[DFT (r2SCAN)] tetragonal FeAu2Cu in P4/mmm: volume = 15 Å³/atom